Calculated properties

| Crystal | Symmetry | Case | Theory | Remark | Result |
|---|---|---|---|---|---|
| Al5PtPd2 | I4/mmm, no. 139 | - | HSE06 hybrid DFT | - | elastic modulus C33 158.3 GPa; elastic modulus C44 68.97 GPa; Hill-averaged Poisson ratio 0.336; polycrystalline longitudinal sound velocity 5.333 km/s; speed of sound (shear waves, polycrystal) 2.648 km/s; Debye temperature from elastic constants 362.4 K |
| L12-ordered Au3Cu | - | - | DFT-LDA | doubtful | D(E) averaged from about 0.2 eV below to about 0.2 eV above EF 0.330 states/eV per atom |
| CaRu2S5O | Cm, no. 8 | +2% axial strain along [100] at fixed cross-section | PBEsol+DMFT | - | calculated Eg 0.0 eV |
| LaIrSi | P213, no. 198 | at 0.5 GPa | AM05 | - | D(E) averaged from about 0.4 eV below to about 0.4 eV above EF 0.407 states/eV per atom |